Calculated properties

According to PBEsol, Ge4Si3C (Cm) has a density of electronic states g(E) within roughly 0.2 eV on either side of the Fermi level of 0.136 states/eV per atom. At the r2SCAN level, TiTa2NbC4 (P2/m) (uniaxial strain ε = +1.6% along [010]) shows a density of electronic states g(E) within roughly 0.2 eV on either side of the Fermi level of 0.316 states/eV per atom. At the revPBE level, InAlO3 (R-3c) shows a calculated bandgap of 1.97 eV. According to PBE, ScInN2 (Pmmn) has an E_f of -0.77 eV atom⁻¹. According to PBEsol, Ge7Si3 (R3m) (uniaxial ε_[11-20] = -3%, ε⊥ = 0) has a total energy per atom referenced to zero strain of 10.08 meV/atom and a uniaxial tensile stress (negative in compression) of -4.986 GPa. At the HSE03 level, a sheet of C (remark: doubtful) shows a work function Φ of 4.29 eV. At the SCAN level, SrAgNiAs2 (I-4m2) ((001)-plane biaxial strain: -1%) shows a calculated bandgap of 0.00 eV. According to MACE-MPA-0 (machine-learned potential), CdCuO2 (R3m) has an atomic volume of 14.2 Å³/atom. According to LDA, W4VN5 (I4/m) has a density of electronic states g(E) within roughly 0.2 eV on either side of the Fermi level of 0.573 states/eV per atom, a spin polarisation near the Fermi level of 52.23 % and a largest single-site spin moment (m_max) of 1.574 μ_B. At the PBE level, Rb2MnSe2 (Ibam) ((100) plane strained biaxially by +2.4%, remaining dimensions unchanged) shows a largest single-site spin moment (m_max) of 4.201 μ_B, a total energy per atom referenced to zero strain of 5.334 meV/atom and a mean in-plane stress σ∥ (positive = tensile) of 0.924 GPa. According to r2SCAN, Mo4S7Se (P3m1) has a calculated bandgap of 0.72 eV. According to PBEsol, GaAl2P3 (I-4m2) ((100)-plane biaxial strain: -2%) has an atomic volume of 19.8 Å³/atom.